Task: estimate the HISS result for O at an interstitial site near the interface between (001)-oriented silicon and its SiO<sub>2</sub> overlayer in model 3 (6.7 Å into the Si from interface 2, bonded to 2 Si at charge 0, Fermi level at the VBM of Si, against O2 molecules) (remark: one site in one model; not converged with the cell's size; not checked against measurements).
Answer: ΔE<sub>f</sub>, charge state 0 -3.02 eV

Q: What does LAK with a full core hole on r2SCAN geometries give for an O atom (neighbours Ga at 1.90 Å (which has 4 O), Ga at 1.91 Å (4 O), Ga at 1.92 Å (4 O)) in a-Ga-Zn-O (cation ratio Ga:Zn = 2:1) (pristine structure from quench run 7, 1 eV line broadening, absolute energy scale set by the measured peak of ZnO) (remark: not checked against measurements; a learned potential made the glass)?
A: The σ<sub>peak</sub> (O K-edge absorption, 1st of 2 peaks) is 1.65 Mb and the O K-edge absorption cross section at the 2nd of 2 peaks is 0.37 Mb.

Task: estimate the optB86b-vdW result for a 5-layer stack of H-MoTe2 in AbA BcB AbA BcB CaC stacking (sites lettered from the bottom, anions in capitals) (remark: not checked against measurements; sensitive to the choice of valence shells).
Answer: E<sub>b</sub> per interface 24.93 meV/Å²

Q: What does RPBE give for TaC (Fm-3m, no. 225) (under [100] uniaxial tensile stress) (remark: past the first instability in r2SCAN)?
A: The true tensile stress σ at ε = 5% is 24.7 GPa.

Q: What does rev-vdW-DF2 give for CH<sub>3</sub>CHI on Cp-precovered Ir(111) (1.9 Cp/nm²) (lateral cell area: 1.61 nm²) (remark: this method missed its lab check on clean surfaces; the layer has a lower arrangement that the search missed)?
A: The ΔE<sub>form</sub> with CH<sub>4</sub>, HI and H<sub>2</sub> gases as the energy reference is 0.64 eV.

Q: What does r2SCAN+rVV10 give for a gain peak (mostly the O-H stretch of hydrogen-bonded OH bonded to Si; the lower in wavenumber of 2 such) in the infrared difference spectrum (after less before, reacting groups only, field normal to the surface, 20 cm-1 line width) of the step O-H* + SiMe3(NMe2) → O-SiMe3* + HNMe2 on α-quartz SiO<sub>2</sub>(0001) covered with geminal silanols at a density of 9.7 nm⁻² (A<sub>cell</sub> = 1.4 nm²) (remark: not checked against measurements; the product may have lower forms)?
A: The per-cell gain in infrared absorption intensity, given as that of one equally tall line is 6.6 km/mol.

Q: What does r2SCAN meta-GGA give for an O atom (bonded to 3 Ga; 3.19 Å from the defect) (the higher in shift of 2 such) at interstitial H (charge -1; as a hydroxyl; nearest metals Ga at 2.4 Å, Ga at 2.5 Å, Ga at 2.6 Å, Ga at 2.6 Å and Ga at 2.9 Å) in amorphous Ga<sub>2</sub>O<sub>3</sub> (remark: not checked against measurements; a learned potential made the glass; metals trap two of the electrons; includes a lasting rearrangement of the glass; without the cell's charged background, about 0.2 eV higher per unit of positive charge; with the core hole its sign may differ)?
A: The initial-state O 1s core-level shift (CLS) from the mean O binding energy in the defect-free film is -0.11 eV and the defect-induced initial-state shift in the O 1s binding energy of the same atom is 0.13 eV.

Q: What does ωB97X-D3(BJ) give for the gas-phase addition MoO2Br2 + SiH3N(CH3)2 → MoO(N(CH3)2)(SiH3O)Br2?
A: The Hirshfeld charge of Mo in the first reactant is 0.83 e, the length of the reacting Si–N bond in the second reactant is 1.72 Å, the Mayer bond order of the reacting Si-N bond in the second reactant is 1.11 and the charge on the silicon centre in the second reactant by Hirshfeld partitioning is 0.34 e.

Task: estimate the ωB97M-V/SMD//B3LYP-D4 result for the Si(OH)<sub>3</sub>-Si(SiH<sub>3</sub>)<sub>2</sub>GeH<sub>3</sub>/F⁻ etch reaction (SiGe cluster model, Si-Si bond breaking, aqueous) (associative attack at 1 molar etchant, with 3 more water molecules included explicitly) (remark: this method missed its lab check).
Answer: electronic energy of the reactant complex relative to the isolated reactants -64.0 kJ mol⁻¹, E<sub>el</sub>(TS1, Si-F formation) − E<sub>el</sub>(separated reactants) -48.6 kJ mol⁻¹, electronic energy of adduct IM1 with respect to the separated reactants -57.8 kJ mol⁻¹, E<sub>el</sub>(TS2, Si–Si breaking) − E<sub>el</sub>(separated reactants) -50.3 kJ mol⁻¹, electronic energy of IM2 (bond cleaved, new group attached to the centre) with respect to the isolated reactants -88.6 kJ mol⁻¹ and electronic energy of the third transition state (hydrogen transfer) with respect to the separated reactants -56.1 kJ mol⁻¹

Task: estimate the r2SCAN+rVV10 result for an O atom (bonded to C, and to Zr of the surface; O-C 1.27 Å, O-surface Zr 2.22 Å) of intact adsorbed dicobalt hexacarbonyl tert-butylacetylene on bare monoclinic ZrO2(-111) (coverage 0.75 per nm²) (remark: at best metastable, as a reacted form is lower).
Answer: height above the topmost non-hydrogen atom of the adsorbate-free surface 1.3 Å

Task: estimate the PBEsol on rescaled r2SCAN geometries result for N trapped at a vacancy of Mo in MoP (P-6m2) (N next to 3 P and 1 Mo, including the vacancy's formation, N taken from N2 gas, removed Mo referred to the pure element) (remark: not checked against measurements).
Answer: solution energy without ZPE correction 3.64 eV and ΔE<sub>sol</sub> (with r2SCAN ZPE correction) 3.66 eV

Task: estimate the r2SCAN on HSE06 geometries result for the complex formed by a H interstitial defect and a Zr-on-Al substitution in 2H-AlN (charge +1, spin 1/2, about Cs symmetry, nucleus: Al with 4 N at 1.88 to 1.90 Å, 3.92 Å from the atom with the most spin, mean of 2 alike) (remark: this charge is never the stable one; the isotropic part lacks core polarization).
Answer: isotropic hyperfine parameter a for ²⁷Al 27.6 MHz and ²⁷Al dipolar hyperfine coupling b (A<sub>∥</sub> = a<sub>iso</sub> + 2b) 3.30 MHz